DFT results

HfCu<sub>2</sub>Na<sub>2</sub>S<sub>4</sub> in C2/m was studied in r2SCAN+rVV10, where its shear modulus equals 25 GPa and its Young's modulus equals 66 GPa.

Ir<sub>2</sub>Ru<sub>3</sub>Pr<sub>8</sub> in C2/m was studied in r²SCAN, where its shear modulus equals 21 GPa and its Young's modulus equals 56 GPa.

CdNa in Fd-3m was studied in r²SCAN, where its shear modulus equals 11 GPa and its Young's modulus equals 29 GPa.

Pd<sub>2</sub>PbO<sub>4</sub> in I4<sub>1</sub>/a was studied in r²SCAN, where its shear modulus equals 52 GPa and its Young's modulus equals 138 GPa.